DFT results

Formula & Symmetry & Functional & Lowest zone-center optical phonon frequency (negative if imaginary) [cm^-1] \\
\hline
RbCdP & P63/mmc & r2SCAN & 46.83 \\
TaNbGe & Fmmm & HSE06 & 38.99 \\